Relaxed structures from a DFT study of these cases:
- MoCl5 adsorbed on a full inhibitor layer of butanethiol (bound by BuSH → C4H9S* + ½ H2; 5.4 per nm²) on bare Pt(111)
- the reaction [C4H9S]* + MoCl5 → Cl* + [C4H9S]MoCl4 at a full inhibitor layer of butanethiol (bound by BuSH → C4H9S* + ½ H2; 5.4 per nm²) on bare Pt(111)
- the reaction MoCl5 → MoCl4* + Cl* at a full inhibitor layer of butanethiol (bound by BuSH → C4H9S* + ½ H2; 5.4 per nm²) on bare Pt(111)
- MoCl5 adsorbed on a full inhibitor layer of butanethiol (bound by BuSH → C4H9S* + ½ H2; 5.4 per nm²), less one molecule per cell, on bare Pt(111)
- the reaction [C4H9S]* + MoCl5 → Cl* + [C4H9S]MoCl4 at a full inhibitor layer of butanethiol (bound by BuSH → C4H9S* + ½ H2; 5.4 per nm²), less one molecule per cell, on bare Pt(111)
- the reaction MoCl5 → MoCl4* + Cl* at a full inhibitor layer of butanethiol (bound by BuSH → C4H9S* + ½ H2; 5.4 per nm²), less one molecule per cell, on bare Pt(111)

They can include metastable forms and reference structures, such as a clean host or a free molecule. Learned potentials proposed many of the starting structures, and made any amorphous part.

A slab (C32Cl5H72MoPt100S8), relaxed in r2SCAN+rVV10 with the first 50 atoms held:
218
Lattice="13.878 0 0 -6.939 12.0187 0 0 0 30" pbc="T T F"
Pt 0 1.602 6
Pt 2.776 1.602 6
Pt 5.551 1.602 6
Pt 8.327 1.602 6
Pt 11.102 1.602 6
Pt -1.388 4.006 6
Pt 1.388 4.006 6
Pt 4.163 4.006 6
Pt 6.939 4.006 6
Pt 9.715 4.006 6
Pt -2.776 6.41 6
Pt 0 6.41 6
Pt 2.776 6.41 6
Pt 5.551 6.41 6
Pt 8.327 6.41 6
Pt -4.163 8.814 6
Pt -1.388 8.814 6
Pt 1.388 8.814 6
Pt 4.163 8.814 6
Pt 6.939 8.814 6
Pt -5.551 11.217 6
Pt -2.776 11.217 6
Pt 0 11.217 6
Pt 2.776 11.217 6
Pt 5.551 11.217 6
Pt 1.388 0.801 8.266
Pt 4.163 0.801 8.266
Pt 6.939 0.801 8.266
Pt 9.715 0.801 8.266
Pt 12.49 0.801 8.266
Pt 0 3.205 8.266
Pt 2.776 3.205 8.266
Pt 5.551 3.205 8.266
Pt 8.327 3.205 8.266
Pt 11.102 3.205 8.266
Pt -1.388 5.609 8.266
Pt 1.388 5.609 8.266
Pt 4.163 5.609 8.266
Pt 6.939 5.609 8.266
Pt 9.715 5.609 8.266
Pt -2.776 8.012 8.266
Pt 0 8.012 8.266
Pt 2.776 8.012 8.266
Pt 5.551 8.012 8.266
Pt 8.327 8.012 8.266
Pt -4.163 10.416 8.266
Pt -1.388 10.416 8.266
Pt 1.388 10.416 8.266
Pt 4.163 10.416 8.266
Pt 6.939 10.416 8.266
Pt 2.804 0.003 10.478
Pt 8.316 0.022 10.476
Pt 13.876 0 10.485
Pt -1.346 2.406 10.513
Pt 4.159 2.42 10.54
Pt 0.048 4.795 10.493
Pt 5.532 4.774 10.543
Pt 8.34 4.826 10.535
Pt -4.126 7.166 10.507
Pt 4.173 7.22 10.512
Pt 6.925 7.188 10.492
Pt -0.003 9.547 10.541
Pt -5.524 9.573 10.467
Pt -1.386 11.998 10.48
Pt 4.142 12.005 10.489
Pt 1.421 2.365 10.642
Pt 6.982 2.454 10.589
Pt 9.708 2.464 10.557
Pt -2.705 4.779 10.566
Pt 2.781 4.79 10.568
Pt -1.398 7.187 10.61
Pt 1.439 7.223 10.555
Pt -2.772 9.581 10.567
Pt 2.806 9.621 10.599
Pt 5.576 9.634 10.579
Pt 5.582 1.593 12.736
Pt 11.111 1.589 12.686
Pt 8.328 6.283 12.721
Pt -5.541 11.156 12.655
Pt -0.053 11.195 12.707
Pt 0.122 6.41 12.766
Pt 5.55 6.411 12.778
Pt -4.029 8.789 12.78
Pt 6.867 8.855 12.76
Pt -2.761 11.162 12.797
Pt 2.709 11.229 12.828
Pt 5.506 11.182 12.834
Pt 0.122 1.534 12.865
Pt 2.833 1.552 12.935
Pt 8.313 1.644 12.892
Pt -1.243 3.917 12.887
Pt 9.799 3.928 12.912
Pt 1.504 4.024 12.869
Pt -2.613 6.307 12.944
Pt 2.864 6.425 12.92
Pt 1.398 8.809 12.917
Pt 4.13 8.835 12.905
Pt 4.216 3.988 12.964
Pt 6.944 3.983 12.97
Pt -1.321 8.745 12.987
S 8.329 8.024 14.254
S 8.543 0.175 14.605
S 12.838 0.563 14.58
S 3.333 0.087 14.702
S 0.21 4.344 14.693
S 10.237 5.195 14.75
S 6.763 4.777 15.113
Mo 4.486 5.866 15.09
Cl 4.683 8.399 15.172
S -1.851 8.981 15.167
Cl 1.482 9.193 15.196
H -1.297 11.951 15.334
H 6.338 2.468 15.438
Cl 3.788 3.596 15.444
H 7.229 10.765 15.435
H 11.479 3.255 15.483
H 10.358 1.346 15.665
H 1.283 2.404 15.652
C 4.772 0.369 15.825
H -0.207 7.327 15.787
C 9.786 0.46 15.94
H 4.887 1.446 15.904
C 11.227 4.211 15.945
H 3.495 11.604 15.868
C 6.879 11.697 15.869
H 7.915 2.962 15.999
C 0.487 3.061 16.003
Cl 2.385 6.344 16.047
C 8.249 8.454 16.046
H 0.803 0.31 16.092
H -0.445 2.491 16.069
C 6.849 3.198 16.061
H -1.725 4.761 16.123
H -1.863 6.79 16.131
H -5.145 9.435 16.095
C -1.175 7.638 16.183
H 7.176 8.538 16.242
H -3.908 7.366 16.719
H 8.446 6.476 16.842
H 5.223 10.747 16.858
C 8.91 7.457 16.973
H 9.548 3.451 17.05
H -2.71 10.723 17.081
H 0.65 11.127 17.126
C 5.983 11.504 17.081
C 10.45 4.035 17.239
C -2.418 11.772 17.191
H 12.382 0.421 17.279
C 9.158 0.567 17.317
C 0.812 3.736 17.324
H 1.793 4.208 17.263
Cl 5.279 6.284 17.346
H 8.485 1.428 17.363
H 2.528 0.448 17.5
C 6.335 3.167 17.493
H 5.327 3.582 17.533
H 0.106 4.554 17.499
H 10.118 5.007 17.614
C -1.049 8.15 17.612
H -0.341 8.986 17.627
H 2.144 10.477 17.749
H -1.456 11.762 17.72
H 6.237 2.104 17.758
C 1.48 11.347 17.805
H 11.647 2.379 17.888
C 3.493 0.505 18.016
H 9.977 0.786 18.015
H 3.759 1.569 18.048
H -2.015 8.55 17.951
H 7.433 4.866 18.207
H 7.249 10.153 18.178
C 11.323 3.348 18.284
H 0.414 6.728 18.282
C 6.738 11.105 18.342
H 1.586 2.044 18.388
H -1.645 3.939 18.409
C 8.757 7.924 18.42
H -0.15 2.205 18.52
C 0.785 2.774 18.508
C 7.202 3.851 18.538
H -1.248 6.195 18.483
H -4.704 8.935 18.514
H 8.152 3.321 18.631
C -0.585 7.065 18.578
H -6.36 11.844 18.551
H 7.69 7.998 18.658
H -3.386 6.858 19.174
C 0.969 11.536 19.226
H 7.276 0.408 19.302
H 4.996 10.277 19.335
H 8.96 6.013 19.42
C 9.435 6.996 19.418
H -3.861 10.921 19.417
C -3.579 11.978 19.429
C 5.797 10.994 19.534
H 9.822 2.479 19.61
C 10.678 3.155 19.65
H 0.378 10.681 19.558
H 5.33 11.96 19.749
C 0.961 3.512 19.83
H 1.904 4.064 19.844
H 5.585 4.473 19.83
C 6.509 3.894 19.891
H 1.798 11.663 19.928
H 4.31 0.041 19.965
H 2.605 0.499 20.005
H 0.156 4.236 19.984
C -0.573 7.537 20.026
H 10.331 4.107 20.059
H 6.252 2.886 20.231
H 0.11 8.379 20.161
H -1.566 7.868 20.34
H 11.399 2.733 20.354
H 9.377 7.396 20.432
H 6.323 10.67 20.434
H 0.959 2.824 20.678
H 7.144 4.348 20.655
H -0.256 6.743 20.704

A slab (C32Cl5H72MoPt100S8, net moment 0.3 μB), relaxed in r2SCAN+rVV10 with the first 50 atoms held:
218
Lattice="13.878 0 0 -6.939 12.0187 0 0 0 30" pbc="T T F"
Pt 0 1.602 6
Pt 2.776 1.602 6
Pt 5.551 1.602 6
Pt 8.327 1.602 6
Pt 11.102 1.602 6
Pt -1.388 4.006 6
Pt 1.388 4.006 6
Pt 4.163 4.006 6
Pt 6.939 4.006 6
Pt 9.715 4.006 6
Pt -2.776 6.41 6
Pt 0 6.41 6
Pt 2.776 6.41 6
Pt 5.551 6.41 6
Pt 8.327 6.41 6
Pt -4.163 8.814 6
Pt -1.388 8.814 6
Pt 1.388 8.814 6
Pt 4.163 8.814 6
Pt 6.939 8.814 6
Pt -5.551 11.217 6
Pt -2.776 11.217 6
Pt 0 11.217 6
Pt 2.776 11.217 6
Pt 5.551 11.217 6
Pt 1.388 0.801 8.266
Pt 4.163 0.801 8.266
Pt 6.939 0.801 8.266
Pt 9.715 0.801 8.266
Pt 12.49 0.801 8.266
Pt 0 3.205 8.266
Pt 2.776 3.205 8.266
Pt 5.551 3.205 8.266
Pt 8.327 3.205 8.266
Pt 11.102 3.205 8.266
Pt -1.388 5.609 8.266
Pt 1.388 5.609 8.266
Pt 4.163 5.609 8.266
Pt 6.939 5.609 8.266
Pt 9.715 5.609 8.266
Pt -2.776 8.012 8.266
Pt 0 8.012 8.266
Pt 2.776 8.012 8.266
Pt 5.551 8.012 8.266
Pt 8.327 8.012 8.266
Pt -4.163 10.416 8.266
Pt -1.388 10.416 8.266
Pt 1.388 10.416 8.266
Pt 4.163 10.416 8.266
Pt 6.939 10.416 8.266
Pt 2.802 0.012 10.484
Pt 8.31 0.014 10.467
Pt 13.87 0.007 10.48
Pt -1.351 2.424 10.516
Pt 4.152 2.425 10.538
Pt 9.725 2.473 10.527
Pt 0.044 4.789 10.5
Pt 5.539 4.779 10.517
Pt 8.354 4.834 10.543
Pt -4.103 7.156 10.533
Pt 4.166 7.212 10.515
Pt 6.93 7.183 10.495
Pt 8.348 9.573 10.456
Pt -1.388 11.998 10.501
Pt 4.138 12.012 10.483
Pt 6.983 2.447 10.571
Pt -2.686 4.827 10.637
Pt 2.769 4.789 10.581
Pt -1.389 7.179 10.573
Pt 1.434 7.219 10.561
Pt -2.773 9.587 10.563
Pt -0.014 9.557 10.552
Pt 2.804 9.607 10.586
Pt 5.57 9.628 10.566
Pt 1.409 2.374 10.653
Pt -5.558 11.168 12.645
Pt 11.11 1.608 12.687
Pt 8.333 6.286 12.733
Pt 0.078 6.395 12.737
Pt -4.056 8.82 12.741
Pt 6.845 8.849 12.744
Pt -0.053 11.226 12.748
Pt 5.563 1.623 12.752
Pt 8.316 1.666 12.849
Pt 5.53 6.385 12.784
Pt -2.755 11.173 12.822
Pt 2.72 11.223 12.782
Pt 5.489 11.173 12.807
Pt 0.106 1.529 12.874
Pt 2.834 1.606 12.937
Pt -1.267 3.944 12.916
Pt 1.482 4.037 12.919
Pt 4.194 4.024 12.947
Pt 6.919 3.985 12.926
Pt 9.803 3.961 12.86
Pt -1.291 8.765 12.908
Pt 1.41 8.782 12.91
Pt 4.127 8.811 12.906
Pt 2.847 6.407 12.957
Pt -2.605 6.288 13.617
S 8.321 8.018 14.227
S 8.487 0.123 14.513
S 12.799 0.517 14.579
S 3.233 0.092 14.654
S 0.155 4.281 14.761
S 10.008 4.859 14.911
S -2.064 8.061 14.938
S 6.702 4.671 15.093
Mo 4.428 5.76 15.1
Cl 4.656 8.342 15.166
Cl 1.375 9.201 15.197
H 7.067 10.624 15.386
H 6.137 2.386 15.469
H 11.7 3.216 15.501
H 1.282 2.331 15.588
H -1.492 11.98 15.641
H 7.825 2.756 15.795
Cl 3.738 3.577 15.759
H 0.061 7.238 15.759
C 6.842 11.592 15.827
H 10.399 0.794 15.856
H 3.099 11.072 15.921
H 0.838 0.119 15.977
C 9.609 0.055 15.99
C 4.469 0.279 16.01
H 10.063 2.835 16.028
C 0.481 2.949 15.996
C 6.797 3.072 16
C 10.819 3.626 15.99
C 8.236 8.368 16.039
H -0.426 2.344 16.064
Cl 2.395 6.356 16.126
H -5.193 9.363 16.118
C -0.926 7.375 16.191
H 7.161 8.418 16.234
H 4.497 1.337 16.269
H -1.338 6.392 16.421
H -3.908 7.265 16.676
H 8.444 6.391 16.828
C 8.917 7.367 16.949
H -2.917 10.392 16.917
H 5.145 10.869 16.931
H -0.583 9.272 17.138
C 6.032 11.486 17.107
H 0.899 11.723 17.149
H 1.652 4.271 17.217
C -2.975 11.456 17.175
C 8.793 0.233 17.256
C 0.862 3.533 17.346
Cl 5.346 6.224 17.33
H -4.037 11.677 17.34
H 12.609 0.463 17.389
H 8.55 1.29 17.396
C 11.076 4.171 17.383
H -1.961 4.87 17.368
C -0.905 8.264 17.422
C 6.507 3.098 17.489
H 5.527 3.543 17.67
H 10.204 4.74 17.719
H 2.133 1.86 17.769
H 6.435 2.049 17.804
H 0.012 4.058 17.793
H -1.92 8.356 17.83
H 12.235 2.483 18.044
H 7.694 4.813 17.98
H 7.107 9.869 18.012
H 1.053 7.694 18.078
C 1.358 2.439 18.288
H 8.509 3.279 18.261
C 6.841 10.897 18.257
H -1.163 11.455 18.34
H 10.524 2.352 18.384
C 11.365 3.054 18.381
C 7.546 3.796 18.352
C 8.805 7.838 18.401
H 2.65 10.63 18.417
H -6.094 11.447 18.357
H 10.544 0.076 18.507
H 0.547 1.736 18.517
C 0.038 7.705 18.483
H -4.715 8.871 18.471
C -2.216 11.73 18.469
C 2.577 11.721 18.492
H 4.706 0.788 18.671
H -0.22 6.656 18.681
H 7.749 7.849 18.691
H -3.231 6.91 19.093
H 2.77 3.684 19.348
H 9.198 5.946 19.383
C 9.59 6.964 19.37
H -2.802 9.901 19.479
H 5.165 10.342 19.514
C 1.935 3.015 19.574
H 0.219 9.555 19.594
C 6.088 10.922 19.579
C -2.811 10.979 19.652
C 8.813 0.11 19.78
C 11.605 3.578 19.79
C 7.111 3.843 19.81
H -1.437 4.283 19.808
C -0.003 8.5 19.779
H -3.85 11.28 19.819
H 0.826 11.819 19.775
H 8.83 1.197 19.904
H 6.203 4.441 19.912
H 5.822 11.945 19.861
H 1.185 3.594 20.118
H 2.298 2.229 20.24
H 6.893 2.839 20.186
H 10.724 4.101 20.167
H -0.989 8.449 20.249
H 9.53 7.356 20.387
H 6.691 10.5 20.385
H 11.837 2.767 20.483
H 7.877 4.279 20.455
H 0.73 8.129 20.497
H -2.254 11.171 20.571
H 2.35 11.683 20.655

A slab (C32H72Pt100S8), relaxed in r2SCAN+rVV10 with the first 50 atoms held:
212
Lattice="13.878 0 0 -6.939 12.0187 0 0 0 27.5" pbc="T T F"
Pt 0 1.602 6
Pt 2.776 1.602 6
Pt 5.551 1.602 6
Pt 8.327 1.602 6
Pt 11.102 1.602 6
Pt -1.388 4.006 6
Pt 1.388 4.006 6
Pt 4.163 4.006 6
Pt 6.939 4.006 6
Pt 9.715 4.006 6
Pt -2.776 6.41 6
Pt 0 6.41 6
Pt 2.776 6.41 6
Pt 5.551 6.41 6
Pt 8.327 6.41 6
Pt -4.163 8.814 6
Pt -1.388 8.814 6
Pt 1.388 8.814 6
Pt 4.163 8.814 6
Pt 6.939 8.814 6
Pt -5.551 11.217 6
Pt -2.776 11.217 6
Pt 0 11.217 6
Pt 2.776 11.217 6
Pt 5.551 11.217 6
Pt 1.388 0.801 8.266
Pt 4.163 0.801 8.266
Pt 6.939 0.801 8.266
Pt 9.715 0.801 8.266
Pt 12.49 0.801 8.266
Pt 0 3.205 8.266
Pt 2.776 3.205 8.266
Pt 5.551 3.205 8.266
Pt 8.327 3.205 8.266
Pt 11.102 3.205 8.266
Pt -1.388 5.609 8.266
Pt 1.388 5.609 8.266
Pt 4.163 5.609 8.266
Pt 6.939 5.609 8.266
Pt 9.715 5.609 8.266
Pt -2.776 8.012 8.266
Pt 0 8.012 8.266
Pt 2.776 8.012 8.266
Pt 5.551 8.012 8.266
Pt 8.327 8.012 8.266
Pt -4.163 10.416 8.266
Pt -1.388 10.416 8.266
Pt 1.388 10.416 8.266
Pt 4.163 10.416 8.266
Pt 6.939 10.416 8.266
Pt 8.32 0.014 10.494
Pt 11.073 0.006 10.503
Pt -1.365 2.417 10.528
Pt 4.155 2.399 10.544
Pt 6.994 2.422 10.542
Pt 0.049 4.76 10.499
Pt 5.549 4.797 10.488
Pt 1.405 7.188 10.461
Pt 4.167 7.241 10.47
Pt 6.97 7.21 10.487
Pt -0.042 9.557 10.514
Pt 8.348 9.566 10.48
Pt 2.773 9.657 10.525
Pt -4.154 12.012 10.499
Pt -1.402 11.987 10.489
Pt 6.915 12.015 10.488
Pt 1.403 2.353 10.649
Pt 9.723 2.473 10.565
Pt 2.803 4.749 10.599
Pt 8.369 4.829 10.558
Pt -4.095 7.152 10.554
Pt -1.407 7.164 10.561
Pt -2.79 9.581 10.595
Pt 5.568 9.642 10.586
Pt -2.691 4.811 10.656
Pt 5.588 1.571 12.719
Pt 11.079 1.598 12.72
Pt 0.066 6.404 12.699
Pt 5.497 6.472 12.705
Pt -5.595 11.152 12.658
Pt -0.052 11.158 12.727
Pt 6.946 3.994 12.808
Pt 8.345 6.274 12.759
Pt 2.806 6.452 12.794
Pt -4.065 8.808 12.794
Pt 1.394 8.754 12.768
Pt 4.074 8.787 12.834
Pt 6.78 8.864 12.821
Pt 0.096 1.527 12.863
Pt 2.83 1.598 12.949
Pt 8.318 1.615 12.893
Pt -1.251 3.951 12.935
Pt 9.839 3.983 12.947
Pt 1.521 4.061 12.91
Pt -1.32 8.752 12.894
Pt 2.688 11.123 12.892
Pt -2.771 11.163 12.856
Pt 5.431 11.162 12.86
Pt 4.191 4.013 12.959
Pt -2.507 6.309 13.831
S 8.288 8.018 14.237
S 8.476 0.097 14.607
S 12.735 0.588 14.58
S 5.698 4.554 14.64
S 3.192 0.128 14.669
S 0.241 4.291 14.753
S 10.003 4.893 14.998
S -1.723 8.088 15.017
H 0.677 7.87 15.138
H 1.175 2.153 15.412
H 6.104 2.323 15.46
H 5.425 0.352 15.6
H 6.541 10.566 15.587
H 10.407 1.083 15.705
H 11.64 3.23 15.673
H 7.449 3.425 15.744
C 6.365 3.31 15.838
H -6.14 11.855 15.825
C 0.679 2.964 15.946
C -0.128 7.761 15.873
C 6.674 11.607 15.879
C 9.602 0.423 16.029
C 4.415 0.457 16.003
C 8.143 8.456 16.024
H -5.455 9.512 16.054
C 10.942 3.88 16.203
H -0.132 6.723 16.211
H 7.073 8.358 16.235
H 4.255 1.488 16.333
H -0.268 2.595 16.347
H 3.091 11.461 16.257
H 2.524 3.823 16.636
H 10.175 3.258 16.674
H -3.836 7.728 16.692
H -0.079 9.762 16.655
H -1.38 5.231 16.765
H 8.732 6.566 16.849
H -2.598 10.467 16.765
H 8.437 1.973 16.945
C 8.987 7.622 16.962
C 0.024 8.734 17.028
H 2.168 8.843 17.015
C 1.556 3.523 17.055
C -2.804 11.483 17.123
C 8.808 0.974 17.196
C -2.261 4.778 17.229
H 6.423 5.673 17.24
C 6.072 11.896 17.242
C 5.892 3.59 17.251
H 4.806 3.741 17.253
H 5.029 11.568 17.263
H 7.916 0.357 17.358
H 12.991 0.958 17.421
H -3.874 11.51 17.368
H 1.104 4.43 17.473
H -2.93 5.605 17.489
H 2.206 1.588 17.736
C 1.374 8.58 17.722
H -0.787 8.576 17.752
H 6.082 2.701 17.869
H 7.668 4.616 17.872
C 6.585 4.796 17.877
H 1.533 7.526 17.98
C 1.744 2.487 18.162
H 6.781 10.132 18.242
H -0.931 11.68 18.164
H 10.556 1.58 18.296
H -1.258 3.167 18.254
H -5.985 11.484 18.315
C 8.773 8.059 18.41
C 6.832 11.216 18.375
C -2 11.771 18.386
C 9.623 1.039 18.483
H 0.759 2.174 18.524
C -1.862 4.046 18.507
H -4.883 9.128 18.502
H 4.774 0.793 18.691
H 7.716 7.94 18.672
H 1.285 10.489 18.744
H 9.917 0.026 18.776
H 3.593 3.227 19.034
H 11.116 3.663 19
H -0.2 5.353 19
C 1.472 9.437 18.977
H -3.18 7.415 19.154
H -2.227 9.792 19.243
H 8.572 2.73 19.341
C 2.571 2.99 19.337
C 6.108 5.08 19.293
H 5.045 5.333 19.304
H 9.428 6.204 19.332
C 9.64 7.276 19.385
H 2.458 9.368 19.441
C -1.093 4.936 19.474
C -2.372 10.837 19.529
C 8.85 1.706 19.612
H 6.654 5.912 19.744
H 0.729 9.132 19.719
C 6.285 11.597 19.745
H 7.924 1.163 19.825
H 2.134 3.898 19.762
H -1.708 5.776 19.806
H -3.424 10.959 19.804
H 5.229 11.33 19.834
H 13.303 0.657 19.911
H 6.245 4.206 19.936
H 2.625 2.242 20.131
H -0.775 4.384 20.361
H 9.477 7.599 20.416
H -1.769 11.026 20.419
H 9.434 1.75 20.533
H 6.827 11.095 20.548

A slab (C32H72Pt100S8), relaxed in r2SCAN+rVV10 with the first 50 atoms held:
212
Lattice="13.878 0 0 -6.939 12.0187 0 0 0 27.5" pbc="T T F"
Pt 0 1.602 6
Pt 2.776 1.602 6
Pt 5.551 1.602 6
Pt 8.327 1.602 6
Pt 11.102 1.602 6
Pt -1.388 4.006 6
Pt 1.388 4.006 6
Pt 4.163 4.006 6
Pt 6.939 4.006 6
Pt 9.715 4.006 6
Pt -2.776 6.41 6
Pt 0 6.41 6
Pt 2.776 6.41 6
Pt 5.551 6.41 6
Pt 8.327 6.41 6
Pt -4.163 8.814 6
Pt -1.388 8.814 6
Pt 1.388 8.814 6
Pt 4.163 8.814 6
Pt 6.939 8.814 6
Pt -5.551 11.217 6
Pt -2.776 11.217 6
Pt 0 11.217 6
Pt 2.776 11.217 6
Pt 5.551 11.217 6
Pt 1.388 0.801 8.266
Pt 4.163 0.801 8.266
Pt 6.939 0.801 8.266
Pt 9.715 0.801 8.266
Pt 12.49 0.801 8.266
Pt 0 3.205 8.266
Pt 2.776 3.205 8.266
Pt 5.551 3.205 8.266
Pt 8.327 3.205 8.266
Pt 11.102 3.205 8.266
Pt -1.388 5.609 8.266
Pt 1.388 5.609 8.266
Pt 4.163 5.609 8.266
Pt 6.939 5.609 8.266
Pt 9.715 5.609 8.266
Pt -2.776 8.012 8.266
Pt 0 8.012 8.266
Pt 2.776 8.012 8.266
Pt 5.551 8.012 8.266
Pt 8.327 8.012 8.266
Pt -4.163 10.416 8.266
Pt -1.388 10.416 8.266
Pt 1.388 10.416 8.266
Pt 4.163 10.416 8.266
Pt 6.939 10.416 8.266
Pt 2.807 -0.001 10.514
Pt 8.359 0.014 10.505
Pt 4.14 2.382 10.471
Pt 9.731 2.431 10.547
Pt 12.514 2.358 10.521
Pt -2.757 4.793 10.502
Pt 0.046 4.787 10.471
Pt 2.758 4.798 10.509
Pt 5.564 4.788 10.501
Pt 8.333 4.806 10.532
Pt -4.151 7.2 10.501
Pt -1.414 7.19 10.529
Pt 1.438 7.243 10.528
Pt 6.919 7.207 10.525
Pt -5.533 9.581 10.498
Pt 0.033 9.58 10.508
Pt -6.912 12.016 10.523
Pt -1.362 11.978 10.482
Pt 4.187 11.992 10.516
Pt 6.987 2.426 10.564
Pt 4.179 7.161 10.61
Pt -2.77 9.627 10.583
Pt 2.8 9.616 10.562
Pt 5.603 9.627 10.629
Pt 1.4 2.379 10.724
Pt 5.522 1.576 12.674
Pt 4.146 3.931 12.697
Pt -1.252 4.001 12.687
Pt 8.373 6.273 12.725
Pt 0.052 6.415 12.716
Pt -5.477 11.147 12.687
Pt 0.035 11.178 12.745
Pt 8.177 1.635 12.849
Pt 11.25 1.663 12.765
Pt 4.184 8.744 12.829
Pt -3.981 8.787 12.801
Pt -1.277 8.778 12.819
Pt 2.818 11.048 12.798
Pt 9.795 3.929 12.865
Pt 6.909 3.953 12.933
Pt -2.611 6.37 12.887
Pt 2.82 6.378 12.928
Pt 5.525 6.386 12.915
Pt 6.897 8.829 12.9
Pt -2.669 11.119 12.919
Pt 5.602 11.159 12.939
Pt 2.825 1.532 12.997
Pt 0.124 1.567 12.996
Pt 1.434 3.91 12.973
Pt 1.419 8.761 12.974
S 9.693 0.752 14.202
S 8.456 8.06 14.343
S 5.952 5.001 14.705
S 10.441 5.144 14.693
S 1.68 5.404 14.677
S 3.615 0.289 14.76
S 12.999 0.52 14.755
H 5.904 1.006 15.131
H -1.191 4.339 15.233
S 1.167 8.977 15.227
H -5.944 11.141 15.229
H 3.488 4.028 15.53
H 3.249 7.795 15.502
H 11.426 3.159 15.6
C 4.977 1.103 15.704
C -2.183 4.216 15.681
H 3.477 9.524 15.709
H 4.717 2.166 15.752
H 8.07 5.528 15.795
H -2.911 8.088 15.793
H -4.753 9.823 15.801
C -6.514 11.845 15.835
C 9.489 0.36 15.971
C 2.835 4.783 15.968
C 7.019 5.721 16.019
H 6.836 6.797 15.976
C 2.816 8.687 15.963
C -4.938 8.764 15.989
H 1.877 11.51 15.971
H 1.083 0.662 16.087
H 3.446 5.652 16.235
H 10.486 0.043 16.296
H 7.957 1.788 16.435
C -3.696 8.108 16.558
H 8.069 8.645 16.637
H 9.586 2.404 16.658
C 8.957 1.516 16.793
H -3.906 7.07 16.828
H 5.997 10.48 16.771
H 1.636 3.283 16.931
H -1.5 11.473 17.011
C 5.101 0.495 17.092
C -2.223 4.709 17.12
C 6.752 11.216 17.074
C 2.055 4.27 17.165
H -1.687 5.662 17.188
H 6.828 4.091 17.412
H 1.201 4.932 17.363
H 10.616 4.915 17.412
C 6.586 5.158 17.361
H 12.346 0.82 17.478
H 5.497 5.232 17.452
C 2.69 8.518 17.468
H -3.006 9.918 17.456
H -3.869 11.928 17.521
H 5.906 1.036 17.608
H -1.151 8.216 17.635
H 7.536 10.66 17.605
H 4.416 7.258 17.722
H 1.975 7.715 17.687
H 3.413 1.589 17.845
H -0.636 3.403 17.768
C -3.204 8.891 17.773
H 4.763 8.966 17.844
C 3.83 0.58 17.933
H 2.272 9.432 17.911
C 13.085 0.224 18.023
H 11.632 2.788 18.066
C -1.637 3.698 18.098
C 4.031 8.202 18.127
H 3.833 3.617 18.201
H -0.008 0.929 18.325
C 8.919 1.129 18.27
H 8.316 0.222 18.389
C 2.927 4.196 18.417
H 7.05 6.981 18.395
C -1.944 8.295 18.385
H 8.318 5.774 18.493
C 7.23 5.906 18.526
H -4 8.947 18.528
H 9.933 0.867 18.593
H 3.27 5.207 18.664
H -2.136 7.296 18.784
H 7.325 2.447 18.903
H 8.931 3.165 19.015
H 4.658 10.986 18.974
C 8.367 2.237 19.151
H -1.57 8.912 19.206
C 5.503 11.62 19.252
C 4.08 0.247 19.397
H 1.846 2.582 19.382
C -1.585 4.227 19.524
H -2.424 11.269 19.5
C 2.194 3.594 19.607
H -0.962 5.123 19.588
C 3.933 8.118 19.644
H 4.778 0.959 19.846
H 6.216 10.996 19.799
H 12.073 0.365 19.941
H 1.317 4.192 19.866
H -2.584 4.497 19.878
C 6.681 5.46 19.875
H 5.597 5.595 19.911
H 3.157 0.271 19.981
H 3.256 7.316 19.951
H 6.888 4.405 20.059
H 4.906 7.93 20.103
H 3.544 9.051 20.06
H 8.409 1.971 20.209
H -1.176 3.485 20.214
H 2.836 3.538 20.488
H 7.117 6.034 20.695
